the zirconium zinc boride Zr6Zn23B (Fm-3m) was studied in r2SCAN meta-GGA, where its Zr–B nearest-neighbor distance equals 2.39 Å and its smallest zinc–zinc separation d_min equals 2.49 Å.

MnSbSe (P2_1/c) was studied in r2SCAN meta-GGA, where its bandgap calculated with spin–orbit coupling (SOC) equals 0.00 eV.